Computed values

Task: estimate the HSE12 result for Bi2Sb4As3Se3 (P-1) (remark: doubtful: the cell and its end members may not have kept one structure).
Answer: energy of mixing from Bi2AsSe and Sb2AsSe in the R-3m structure -2.815 meV/atom